Calculated properties

Pt5InGa (#123); r²SCAN; formation energy from the elements: -0.43 eV/atom
Rb3CaGe2Cl9 (#164); r2SCAN+rVV10; formation energy from the elements: -1.87 eV/atom
Sc2InAl2 (Cmmm); r²SCAN; formation energy from the elements: -0.53 eV/atom
NpCm2N4 (#55); r²SCAN; formation energy from the elements: -1.56 eV/atom
YRh2Ga (P4/mmm); r²SCAN; formation energy from the elements: -0.83 eV/atom
PbEuCu2F8 (#97); r²SCAN; formation energy from the elements: -2.67 eV/atom
BaLaAgSi3 (#69); r²SCAN; formation energy from the elements: -0.60 eV/atom
Ba4Pd2Zn (Cm); r²SCAN; formation energy from the elements: -0.39 eV/atom
Nb14InSn (Cmmm); r²SCAN; formation energy from the elements: -0.05 eV/atom
CaNiRuP2 (#119); r²SCAN; formation energy from the elements: -0.89 eV/atom
Ta2W (#164); r²SCAN; formation energy from the elements: -0.06 eV/atom
C13H8O3S (#15); r2SCAN+rVV10; formation energy from the elements: -0.15 eV/atom